Simulation summary

Q: What does LAK ΔSCF on r²SCAN geometries give for a Ga atom (with a share of the trapped electrons; neighbours O at 1.87, 1.89 and 1.96 Å; nearest metal In at 2.71 Å; 1.67 Å from the defect) at an O vacancy (charge 0; the missing O was bonded to 1 In and 2 Ga; nearest metals Ga at 1.7 Å, In at 2.0 Å, Ga at 2.1 Å, Ga at 3.0 Å and Zn at 3.3 Å) in a-InGaZnO4 model prepared by cooling at 270 K/ps (remark: not checked against measurements; a learned potential made the glass)?
A: The Ga 2p XPS binding energy shift vs. the mean over Ga atoms in the defect-free film is -0.81 eV.